We ran r2SCAN+rVV10 on a Hf atom (in Cl2Hf; bonded to 2 Cl, and to 3 O of the surface) of the adsorbed product of the step O-H* + O-HfCl3* → (O)2HfCl2* + HCl (earlier: HfCl4 binds at O-H and loses Cl as HCl) on hydroxylated (001) surface of monoclinic HfO2 with 7.6 bridging OH groups per nm² (adsorbed at an areal density of 0.95/nm²) (remark: the product may have lower forms) and found that its shortest bond length Hf-Cl is 2.36 Å, its longest bond length Hf-Cl is 2.50 Å, its shortest bond length Hf-O (to the surface) is 1.97 Å, its longest bond length Hf-O (to the surface) is 2.01 Å and its height above the adsorbate-free surface's top heavy atom is 0.9 Å.
When an individual V atom on the (100) surface of Pd is calculated with PBEsol (remark: the adatom is metastable, as it's lower once it enters or rearranges the surface), the distance to the nearest Pd atom (at its lowest site) is 2.25 Å, the height above the clean surface's outermost atom (at its lowest site) is 0.78 Å, the Bader charge (at its lowest site) is 1.07 e and the magnitude of its Hirshfeld spin moment (at its lowest site) is 0.00 μB.
We ran r2SCAN+rVV10 on the etch step (*O)2Si(OH)2 + H2O(g) → (*O)Si(OH)3 + *OH (H2O breaking the Si-O back bond; once the site has reacted with 1 H2O) on SiO2 (amorphous, free surface OH: 1.4 nm⁻²) (four-coordinate Si site, Si-O = 1.61/1.62/1.63/1.63 Å in the initial state, 1.63 Å bond dissociates, 1.45 nm² periodic cell) (remark: one patch of a glass that a learned potential made; one site of one small amorphous model; the surface is metastable, as it has a lower form; charges from the smooth valence density) and found that its Bader charge of the reacting Si atom at the transition state is 3.23 e and its Bader charge of the reacting H atom at the transition state is 0.69 e.
When the gallium–vacancy complex (Ga_In–V_In) in bixbyite indium sesquioxide [Ia-3] (6-fold O-coordinated In site (mean distance 2.19 Å) and 6-fold O-coordinated In site (mean distance 2.19 Å), total magnetic moment 3 μB for q = +2 and 2 μB for q = +1) is calculated with DD-r2SCAN (remark: the same atoms are lower as another defect), the transition level above valence band (+2/+1) is 1.10 eV and the transition level below conduction band (+2/+1) is 2.42 eV.
We ran HSE06 on Mg on Si's site next to Si on N's site in β-Si3N4 [P63/m] (in its lowest form at each charge) (remark: not checked against measurements) and found that its change in formation energy at a hydrostatic volume change of -1.5% (charge +3, Fermi level at the valence band top) is 18 meV, its change in formation energy at a hydrostatic volume change of +1.5% (charge +3, Fermi level at the valence band top) is -34 meV, its change in formation energy at -2% biaxial strain in the (001) plane (charge +3, Fermi level at the valence band top) is 360 meV, its change in formation energy at +2% biaxial strain in the (001) plane (charge +3, Fermi level at the valence band top) is -500 meV, its change in formation energy at -1% strain under uniaxial stress along [100] in the most favourable orientation (charge +3, Fermi level at the valence band top) is -39 meV and its change in formation energy at +1% strain under uniaxial stress along [100] in the most favourable orientation (charge +3, Fermi level at the valence band top) is -120 meV.
We ran optB88-vdW//rev-vdW-DF2 on CH3 adsorbed on a (211) rhodium surface already carrying 1.7 acetylacetonate groups per square nanometer (1.78 nm² cell, acac: acetylacetonate) (remark: the same calculation in rev-vdW-DF2 missed its lab check on clean surfaces; the clean surface's cell may differ in width) and found that its change in adsorption energy from the clean surface (positive if weaker) is -0.01 eV.
When GaN (space group P6_3mc) doped with 6.1×10²⁰ cm⁻³ of Sc replacing 1.39% of the Ga atoms (neutral dopants on a regular lattice, r2SCAN cell of the dopant-free crystal, SOC off) is calculated with LAK on r2SCAN geometries (remark: not checked against measurements), the computed band gap of the undoped host is 2.699 eV and the computed gap between the doped cell's filled and empty bands (at the sampled k-points) is 2.753 eV.
We ran harmonic transition-state theory on rev-vdW-DF2 on the reaction CHC* → CH* + C* on Al-terminated D023-ZrAl3(110) (remark: this method missed its lab check on barriers; the saddle has no imaginary mode on a rigid slab) and found that its log10 of the forward rate constant in s⁻¹ (200 °C) is 0.3, its log10 of the forward rate constant in s⁻¹ (300 °C) is 2.5, its log10 of the forward rate constant in s⁻¹ (400 °C) is 4.1 and its log10 of the backward rate constant in s⁻¹ (300 °C, per site at unit coverages) is 1.6.